Computed values

When the (10-10) surface of Hf6GaP2 in P-62m (6.2 Å film) is calculated with DFT (PBEsol), the electronic density of states near the Fermi level (within about 0.2 eV) is 1.367 states/eV per atom.

We ran DFT (r2SCAN) on V₂Nb₃Ta₂C₇ in #160 and found that its electronic density of states near the Fermi level (within about 0.4 eV) is 0.407 states/eV per atom.

When the (001) surface of Sr2SnS3 in C2/c (11.9 Å film) is calculated with SG4 (remark: doubtful: it includes the strain energy of another functional's geometry), the surface formation energy is 0.43 J/m^2.

When TiIrCuAl in #216 is calculated with vdW-DF3-opt1, the electronic density of states near the Fermi level (within about 0.4 eV) is 0.656 states/eV per atom.

We ran PBEsol+DMFT on BaV2CoO8 in P-3 and found that its max. long-lived d moment (PM state) is 1.025 μ_B and its largest unscreened (instantaneous) d-shell local moment is 1.570 μ_B.

We ran HSE06+D3 on oxygen-site selenium (Se_O) in cinnabar-type HgO (1/12 substitution) (remark: doubtful: two programs disagree under rev-vdW-DF2) and found that its lattice parameter along the a axis is 3.757 Å and its unit-cell edge length c is 8.987 Å.

When a neutral platinum vacancy (V_Pt) in CaPdPtGe₂ in #119 (25-atom supercell, referenced to the pure elements) is calculated with optB88-vdW, the formation energy E_f is 1.11 eV.

When TaTiCo₅Ru in #25 is calculated with r²SCAN+rVV10, the electronic density of states near the Fermi level (within about 0.4 eV) is 1.233 states/eV per atom.